| Formula | Symmetry | System | Theory | Remark | Result |
|---|---|---|---|---|---|
| Mo3S2SeTe3 | Cm | 2D form, thickness 1 layer | rVV10 | - | cleavage energy 0.48 J/m² |
| HfZr3N2 | Cmmm | - | DFT-HSE06 | - | density of states within about 0.4 eV of the Fermi level 0.346 states/eV per atom |
| Ag5Cu3 | I4mm | (100) surface, 9.9 Å film | DFT-r2SCAN | - | density of states within about 0.2 eV of the Fermi level 0.286 states/eV per atom |
| ScInW2O8 | P-3m1 | - | DFT-HSE06 | - | calculated widest gap near the Fermi level 4.861 eV; calculated gap between filled and empty levels 4.861 eV |
| Sc3BiS6 | P21/m | - | DFT (LDA) | doubtful: it includes the strain energy of another functional's geometry | energy of formation -1.65 eV per atom |
| (010) Cd3SeTe2 surface | Cc | 13.5 Å thin film | HISS | - | ionization potential 6.11 eV |
| CsCl-type ruthenium aluminide | - | tin atom occupying a ruthenium lattice site (Sn(Ru)), 1/16 substitution | DFT-r2SCAN | - | substitution energy 1.18 eV |
| TiO | P-62m | - | HSE03 | doubtful: the average over energy may be far from the value at the Fermi level itself, and can even change the other way | density of states within about 0.4 eV of the Fermi level 0.098 states/eV per atom |
| Sc6N5 | C2/m | (110) surface, 9.1 Å film | DFT-r2SCAN | - | work function 3.06 eV |
| Sc2CoSnO6 | R3 | N substituting for O (site 1 of 2), 1 in 24 | r2SCAN+rVV10 | - | net spin moment of the cell 13 μB; largest spin moment on one atom 2.843 μB |
| RbAlSe2 | C2/c | - | PBEsol+D3 | - | mean electron mass 0.24 electron masses |
| TlCu2BiCl6 | R-3 | - | DFT-HSE06 | - | calculated widest gap near the Fermi level 3.379 eV; calculated gap between filled and empty levels 3.379 eV |